r2SCAN run on CrGaAl2 (I4/mmm), neutral Al-on-Ga antisite, 32-atom cell finished: avg. 1NN radial relaxation around the defect (+ outward, − inward) = -0.002 Å, maximum host-atom displacement = 0.013 Å
HSE06 run on Mg4Zn4S5Te3 (P3m1, No. 156), neutral tellurium vacancy defect (VTe) (site 1 of 3), 64 atoms per supercell finished: avg. 1NN radial relaxation around the defect (+ outward, − inward) = -0.338 Å, maximum host-atom displacement = 0.495 Å
r2SCAN run on In3AlP4 (R-3m, No. 166), neutral phosphorus vacancy defect (VP) (next to 3 Al and 3 In), 32 atoms per supercell finished: avg. 1NN radial relaxation around the defect (+ outward, − inward) = 0.180 Å, maximum host-atom displacement = 0.246 Å
r2SCAN run on CaMg2Au2 (P4/mmm, No. 123), neutral calcium vacancy defect (VCa), 30 atoms per supercell finished: avg. 1NN radial relaxation around the defect (+ outward, − inward) = 0.072 Å, maximum host-atom displacement = 0.088 Å
r2SCAN run on IrCuIn4 (Fmmm, No. 69), neutral indium-on-iridium antisite (InIr), 24 atoms per supercell finished: avg. 1NN radial relaxation around the defect (+ outward, − inward) = 0.137 Å, maximum host-atom displacement = 0.203 Å
r2SCAN run on ZrTi3V2Si6 (Pm, No. 6), neutral silicon vacancy defect (Va_Si) (next to 4 Si and 8 Ti), 24 atoms per supercell finished: avg. 1NN radial relaxation around the defect (+ outward, − inward) = -0.010 Å, maximum host-atom displacement = 0.293 Å
r2SCAN run on Al4PSb3 (R3m, No. 160), neutral phosphorus vacancy defect (VP), 32 atoms per supercell finished: avg. 1NN radial relaxation around the defect (+ outward, − inward) = -0.073 Å, maximum host-atom displacement = 0.798 Å
r2SCAN run on PtPd2Ni5 (Pmm2, No. 25), neutral nickel vacancy defect (VNi) (site 4 of 5), 32 atoms per supercell finished: avg. 1NN radial relaxation around the defect (+ outward, − inward) = -0.010 Å, maximum host-atom displacement = 0.073 Å
r2SCAN run on BeZnS2 (I-42d, No. 122), neutral beryllium vacancy defect (VBe), 32 atoms per supercell finished: avg. 1NN radial relaxation around the defect (+ outward, − inward) = 0.057 Å, maximum host-atom displacement = 0.057 Å
r2SCAN run on Ga2Al2P3As (Pm, No. 6), neutral aluminum vacancy defect (VAl) (next to 2 As and 2 P), 32 atoms per supercell finished: avg. 1NN radial relaxation around the defect (+ outward, − inward) = -0.142 Å, maximum host-atom displacement = 0.252 Å
r2SCAN run on IrNi5 (P-62m, No. 189), neutral nickel vacancy defect (VNi) (next to 3 Ir and 9 Ni), 36 atoms per supercell finished: avg. 1NN radial relaxation around the defect (+ outward, − inward) = -0.025 Å, maximum host-atom displacement = 0.039 Å
r2SCAN run on Y2Ta2C3 (P-1), neutral Y-on-Ta antisite, 35-atom cell finished: avg. 1NN radial relaxation around the defect (+ outward, − inward) = 0.155 Å, maximum host-atom displacement = 0.203 Å